According to r2SCAN, a lead substitutional on silver (Pb_Ag) in Ag1 Cu1 Fe1 O4 (C2/c) (1/4 substitution) has a density of states within about 0.4 eV of the Fermi level of 0.304 states/eV per atom, a spin polarisation near the Fermi level of -37.46 %, a net spin moment of the cell of 10.95 μB and a largest spin moment on one atom of 2.211 μB.